[r²SCAN+rVV10] freestanding HfO₂ membrane with (010) faces and 2 cation layers, derived from the polar oIII polymorph (Pca2_1), polar axis ∥ c, uncapped, with in-plane lattice relaxation, areas quoted as cut (remark: this method missed its lab check; the film left that phase as it relaxed, and what it became depends on the search): percent change in the distance between cation planes 1 and 2 with respect to the bulk (counting inward from each surface and averaging the two) = 2.6 %